Calculated properties

Calculations on monoclinic SrCuMgF6 (C2/c, #15) with r2SCAN+U yield a width of the fully spin-polarized energy window below the VBM of 0.54 eV and a CBM offset between the two spin channels of 2.75 eV.
With r2SCAN+U, we obtain for KCrP4O12 (C2/m) a width of the fully spin-polarized energy window below the VBM of 0.58 eV and a CBM offset between the two spin channels of 0.96 eV.
Calculations on rhombohedral Pb4GdSb3O13 (R3m, #160) with r2SCAN yield a width of the fully spin-polarized energy window below the VBM of 0.11 eV and a CBM offset between the two spin channels of 0.00 eV.
With r2SCAN+U, we obtain for monoclinic RbLiCu2(SO4)2(OH)·H2O (Cm, #8) a width of the fully spin-polarized energy window below the VBM of 1.42 eV and a CBM offset between the two spin channels of 2.54 eV.